Within SCAN, Sr$_{4}$MoWCr$_{2}$O$_{12}$ [I4/mmm, #139] (remark: not the ground state; doubtful: the cell and its end members may not have kept one structure) is found to have a ΔE$_{mix}$ vs. P4/mmm Sr$_{2}$MoCrO$_{6}$ and P4/mmm Sr$_{2}$WCrO$_{6}$ of -9.160 meV atom⁻¹.